DFT (PBEsol) predicts that S on the Ni sublattice at the coincidence-matched interface of Si-terminated NiSi2(111) and N-terminated TiN(111) (1 solute per 0.88 nm², 7:12 surface unit cell match, twist angle 10.9°, TiN strain -2.8% and -2.8%) (remark: not checked against measurements; an idealized interface, with no sites tried inside the TiN) has a solute binding energy at the most stable site relative to a substitutional site in bulk NiSi2, negative if bound of -3.17 eV.